- NOF3 [Pnma], (201) surface: r2SCAN+rVV10 E_surf 0.08 J/m2
- PbLaBi3Nb2O11Te [C2/m, #12]: r²SCAN K0 87 GPa
- half-Heusler LaPdBi, temperature: 300, mass of: Pd, mass: 195.0: Boltzmann equation in the hybrid HSE06, with Pd's mass set to 195 ⟨κl⟩ (300 K, BTE, HSE06, one element assigned a different mass) 2.61 W/mK, phonon thermal conductivity κph in the best heat-conducting direction at 300 K from HSE06 Boltzmann transport, with the mass of one atomic species altered 2.61 W/mK, lattice thermal conductivity along the least conductive direction at 300 K (BTE, HSE06, atomic mass of one element changed) 2.61 W/mK, HSE06 BTE anisotropy factor of κ_lat (max/min over directions) at T = 300 K with the mass of one atomic species changed 1.00, average isotopically pure lattice thermal conductivity at 300 K (BTE, HSE06, atomic mass of one element changed) 2.65 W/mK, phonon ⟨Γ/ω⟩ at 300 K (HSE06, BTE, modified mass for one element) 1.08 %
- ZnBeSi2N4 [I-4, #82]: Boltzmann equation in r2SCAN off-diagonal fraction κOD/κL at 300 K (BTE, r2SCAN) 0.23 %, ratio of κL in the most conductive direction to that in the least conductive at 300 K (Boltzmann transport, r²SCAN) 1.25, lattice contribution to the thermal conductivity along the least conducting axis at 300 K, calculated by solving the BTE with the r²SCAN functional 48.90 W/mK, r2SCAN average phonon linewidth-to-frequency ratio at 300 K 0.4 %, Tr(κL)/3 at 300 K from DFT (r2SCAN) and the Boltzmann transport equation 53.00 W/mK
- GaSiTe [R-3m]: DD-r2SCANH with spin-orbit coupling calculated bandgap 1.20 eV
- Zr5AlSi2N [C2/c, #15]: r²SCAN K0 146 GPa
- Rb4BeP2 [R-3m, #166]: r2SCAN+rVV10 K0 18 GPa
- LaTcO5 [I4_1/amd, #141]: r²SCAN calculated Kane parameter Ep for the transition across the lowest direct bandgap 0.00 eV